r2SCAN+rVV10 gives the (11-20) face of Ni4MgP2 [R-3m] (5.6 Å thick film) an electronic density of states near the Fermi level (within about 0.2 eV) of 0.549 states/eV per atom.

DFT-HSE06 predicts that the (10-10) surface of Sc3Ga4Ge2 [P-62m] (17.8 Å film) has an electronic density of states near the Fermi level (within about 0.2 eV) of 0.405 states/eV per atom.